Calculations on Mg₂RhIr (Fm-3m, no. 225) with r²SCAN yield a colour parameter L* of 80, a CIELAB a* of 3, a color parameter b* of 9 and a C* (CIELAB color) of 9. With r²SCAN, we obtain for La₅Fe₂Bi (Fmmm, no. 69) a calculated E_g of 0.00 eV. Calculations on CoTaS₄ (Pmn2₁, no. 31) with r2SCAN+rVV10 yield an in-plane electron effective mass of 0.83 m0, a conduction-band density-of-states effective mass of 1.6 m0, an effective density of states in the conduction band at room temperature of 5e+19 per cm³, an energy difference between the first and second conduction bands of 0.00 eV, an effective mass of holes of 1.5 m0 and a hole mass m_h along the layers of 1.2 m0. Calculations on Mg₆RhCu₅ (Cmmm, no. 65) with r²SCAN yield an average net Bader charge per Mg atom of 1.56 e, an average net Bader charge per Rh atom of -2.26 e and an average net Bader charge per Cu atom of -1.42 e. With r²SCAN, we obtain for Y₄Nb₂Al₃C₃ (C2/c, no. 15) an EFG V_zz (Nb) of 4.51 ×10²¹ V/m², a Nb quadrupolar asymmetry parameter η_Q of 0.25, an abs(C_Q) for Nb of 34.9 MHz and a highest pure quadrupole resonance frequency of niobium of 5.79 MHz. With r2SCAN+rVV10, we obtain for Bi₂Se₂IBr (P3m1, no. 156) an ab-plane effective electron mass of 0.31 m0 and a c-axis electron effective mass of 11 m0. With r2SCAN+rVV10, we obtain for CsPuBr6 (R-3m) an ab-plane effective electron mass of 6.8 m0 and a c-axis electron effective mass of 11 m0. With r2SCAN + spin-orbit coupling, we obtain for C₁₁H₈Br₃O₇Re (P-1, no. 2) a valence-band spin-splitting energy of 0.00 meV, a spin-splitting parameter α of the valence band of 0.00 eV Å, a magnitude of the conduction-band spin splitting of 0.00 meV and a spin-splitting strength α in the conduction band of 0.00 eV Å. Calculations on BaLaAuS3 (Pnma) with r2SCAN+rVV10 yield a m_h* along b of 0.53 m0, a hole effective mass along [100] of 1.5 m0 and a hole effective mass along the c axis of 1.8 m0. Calculations on Cs₃RbMo₂O₈ (P-3m1, no. 164) with r²SCAN yield an abs(C_Q) for Mo of 1.57 MHz and a highest pure quadrupole resonance frequency of molybdenum of 0.472 MHz. Calculations on MoFe₂GaN (P4/mmm, no. 123) with r²SCAN yield an average net Bader charge per Mo atom of 0.71 e, an average net Bader charge per Fe atom of 0.49 e, an average net Bader charge per Ga atom of -0.14 e and an average net Bader charge per N atom of -1.55 e. Calculations on C₁₆H₁₂F₄N₂ (P2₁/c, no. 14) with r2SCAN+rVV10 shifted to the HSE06 gap yield a refractive index n (λ → ∞) of 1.79, a high-frequency dielectric constant ε_∞ of 3.20, a n at 589 nm of 1.85, a birefringence Δn at long wavelengths of 0.506, a birefringence at 589 nm of 0.593 and an Abbe number V_d of 17. With r²SCAN, we obtain for Rb₂Cd₂O₃ (P2₁/c, no. 14) a calculated direct gap E_g^dir of 1.09 eV. Calculations on BaAuGe (P63/mmc) with r²SCAN yield a m(Ge) of 0.04 μ_B. Calculations on LaFeBC (P4/nmm, no. 129) with r²SCAN yield an elastic tensor component C11 of 203 GPa, an elastic tensor component C12 of 117 GPa, an elastic tensor component C13 of 60.4 GPa, an elastic tensor component C33 of 187 GPa, an elastic tensor component C44 of 52.3 GPa and an elastic tensor component C66 of 99.7 GPa. Calculations on Ag₂AlGeS₄ (I-4, no. 82) with r2SCAN shifted to the HSE06 gap yield a n_o(589 nm) of 3.40 and a refractive index n_c at 589 nm of 3.49.